Calculated properties

a test of r2SCAN+U's magnetic order (no splitting calculated) gives MnRuO<sub>4</sub> (P2<sub>1</sub>/c) a mean AM spin splitting at the HSE06 level of 0.000 eV.
r2SCAN gives TaV<sub>4</sub>P<sub>5</sub> (P-6m2) a bulk modulus B of 182 GPa.